Simulation summary

When the (001) surface of BaLa2O4 [Pnma] is calculated with DFT-r2SCAN (remark: on (001), next to Ba and O), the r2SCAN E<sub>act</sub> for H<sub>2</sub>_ads dissociation is 0.39 eV, the E<sub>a</sub>(H<sub>2</sub>(g) dissociative adsorption, r2SCAN) is 0.29 eV, the DFT-r2SCAN energy of side-by-side H<sub>2</sub> dissociation products is -0.02 eV and the transition-state energy E<sub>TS</sub> for dissociative adsorption of H<sub>2</sub> (r²SCAN) is 0.29 eV. We ran DFT-r2SCAN on In<sub>3</sub>Sr<sub>7</sub>N<sub>2</sub> [No. 65] and found that its mass density is 4.55 g/cc, its signed distance to the hull of all other phases (positive above) is 19 meV atom⁻¹, its atomisation energy per atom is 3.08 eV per atom and its density of states at the Fermi level is 0.50 per eV per atom.